With r2SCAN+rVV10, we obtain for the band of the Si-O stretch of OH bonded to Hf and Si (one mode per cell) at the reacting site after the step O-HfCl(OH)2* + H2O → O-Hf(OH)3* + HCl (earlier: HfCl4 binds at O-H and loses Cl as HCl, then H2O replaces the grafted group's Cl with OH, releasing HCl (twice)) on OH-terminated α-cristobalite SiO2(101) with 4.9 single Si-OH groups per nm² (in-plane cell area of 1.6 nm²) (remark: the product may have lower forms) an average bond length for the stretching mode of 1.668 Å and an axial component of the bond's Cartesian interatomic force constant of 19.9 eV/Å².